First-principles data

PbH4 in Cmcm, on the lattice of SnH4 by GGA-PBEsol => mean distance to the nearest neighbour 1.097 Å, mean distance from the Pb site to its 3 nearest neighbours 2.658 Å
alpha-quartz O2Si in P3_221, +2% biaxial strain in the (0001) plane, other dimensions held by GGA-PBEsol => mean distance to the nearest neighbour 1.622 Å, shortest distance from Si to its first shell of neighbours 1.622 Å, longest distance from Si to its first shell of neighbours 1.624 Å
Ga2InMn3Ni6 in P-3m1, +2.4% biaxial strain in the (0001) plane, other dimensions held by GGA-PBE => mean distance to the nearest neighbour 2.498 Å, shortest distance from Mn to its first shell of neighbours 2.474 Å, longest distance from Mn to its first shell of neighbours 3.021 Å
SSeZn2 in P-4m2, +2.4% biaxial strain in the (110) plane, other dimensions held by GGA-PBE => mean distance to the nearest neighbour 2.437 Å, shortest distance from Zn to its first shell of neighbours 2.416 Å, longest distance from Zn to its first shell of neighbours 2.498 Å
AgAl3Co in R3m by GGA-PBE (remark: doubtful) => mean distance to the nearest neighbour 2.650 Å, lattice constant c 32.91 Å
Ga2SeTe, ultrathin sheet, +2% biaxial strain in its plane by GGA-PBEsol => mean distance to the nearest neighbour 2.517 Å, height between the outermost atoms 4.818 Å, shortest distance from Se to its first shell of neighbours 2.538 Å, longest distance from Se to its first shell of neighbours 2.538 Å
perovskite-type RbNbO3 in Amm2 by GGA-PBEsol (remark: doubtful) => mean distance to the nearest neighbour 2.081 Å, shortest distance from O to its first shell of neighbours 1.868 Å
beta-O6P2Zn, +2% biaxial strain in the (001) plane, other dimensions held by GGA-PBEsol => mean distance to the nearest neighbour 1.566 Å, shortest distance from O to its first shell of neighbours 1.491 Å, longest distance from O to its first shell of neighbours 1.613 Å